{"formula": "rhombohedral ZrPdF6", "sg": "R-3", "xc": "r²SCAN", "net magnetic moment μ [Bohr magnetons per atom]": 0.0}
{"formula": "CsGdS4", "sg": "P4/nbm", "xc": "r²SCAN", "net magnetic moment μ [Bohr magnetons per atom]": 0.0}
{"formula": "orthorhombic ordered Ga0.5Al0.5N", "sg": "Pna2_1", "xc": "HSE06", "net magnetic moment μ [Bohr magnetons per atom]": 0.0}
{"formula": "hexagonal CuBaGe", "sg": "P-6m2", "xc": "r²SCAN", "net magnetic moment μ [Bohr magnetons per atom]": 0.0}
{"formula": "orthorhombic LiSi2P3", "sg": "Cmc2_1", "xc": "r2SCAN+rVV10", "net magnetic moment μ [Bohr magnetons per atom]": 0.0}
{"formula": "orthorhombic Ga3Fe5", "sg": "Cmmm", "xc": "r²SCAN", "net magnetic moment μ [Bohr magnetons per atom]": 1.6}
{"formula": "orthorhombic BiRhSr", "sg": "Pnma", "xc": "r²SCAN", "net magnetic moment μ [Bohr magnetons per atom]": 0.0}
{"formula": "trigonal La2PbBr2", "sg": "P-3m1", "xc": "HSEsol", "net magnetic moment μ [Bohr magnetons per atom]": 0.0}
{"formula": "AgCd2AlSe4", "sg": "I-42m", "xc": "HSE06", "net magnetic moment μ [Bohr magnetons per atom]": 0.0}
{"formula": "La5Se4Br", "sg": "R-3m", "xc": "r2SCAN+rVV10", "net magnetic moment μ [Bohr magnetons per atom]": 0.0}
{"formula": "Ba4SI3", "sg": "P2/c", "xc": "r²SCAN", "net magnetic moment μ [Bohr magnetons per atom]": 0.0}
{"formula": "tetragonal In2CuPS2", "sg": "I-4m2", "xc": "r2SCAN+rVV10", "net magnetic moment μ [Bohr magnetons per atom]": 0.0}